Simulation summary

## silanol-terminated SiO2 (α-cristobalite, (101) face) with 4.9 single ≡Si–OH sites per nm², N atom (in C4H12NO3Si; bonded to 2 C and Si) of the adsorbed product of the step O-SiH2(NEt2)* + O3 → O-SiH2(NEtCHMe-OOOH)* (earlier: SiH2(NEt2)2 binds at O-H and loses NEt2 as HNEt2), coverage 0.61 × 10¹⁴ cm⁻²
PBEsol ΔSCF on r2SCAN+rVV10 geometries results
remark: not checked against measurements; the product may have lower forms
shift in N 1s binding energy relative to N bonded to 2 C and Si in the gas-phase SiH2(NEt2)2 molecule: 0.84 eV

## bare Si(100) in the p(2×2) buckled-dimer reconstruction, N atom (in C8H24N4Ta; bonded to 2 C and Ta, and to Si of the surface) of reacted Ta(NMe2)5 (split into C6H18N3Ta (on Si) and 2 × C2H6N (on Si)), coverage 0.85 × 10¹⁴ cm⁻²
PBEsol ΔSCF on r2SCAN+rVV10 geometries results
remark: not checked against measurements; other products may be lower
core-level N 1s binding-energy shift relative to N bonded to 2 C and Ta in gaseous Ta(NMe2)5, a mean over 5 such atoms: 1.08 eV

## HfO2(001) (monoclinic, clean surface), N atom (in C4H13N2Si; bonded to 2 C and Si, and to Hf of the surface) of reacted SiH(NMe2)3 (split into C4H13N2Si (on Hf and O) and C2H6N (on Hf)), coverage 0.95 × 10¹⁴ cm⁻²
HSE06 ΔSCF on r2SCAN+rVV10 geometries results
remark: not checked against measurements; the surface is metastable, as it has a lower form; other products may be lower
N 1s CLS (ref.: N bonded to 2 C and Si in SiH(NMe2)3 gas): 0.76 eV

## β-Si3N4(0001) with 6.0 NH2 and 6.0 NH per nm², N atom (in C6H18N3Zr; bonded to 2 H and Zr; accepting an H bond from N) of the adsorbed product of the step N-Zr(NEtMe)3* + NH3 → N-Zr(NH2)(NEtMe)2* + HNEtMe (earlier: Zr(NEtMe)4 binds at N-H and loses NEtMe as HNEtMe), coverage 0.67 per nm²
PBEsol ΔSCF on r2SCAN+rVV10 geometries results
remark: not checked against measurements; the product may have lower forms
XPS chemical shift of N 1s vs. N bonded to 3 H in NH3(g): -4.34 eV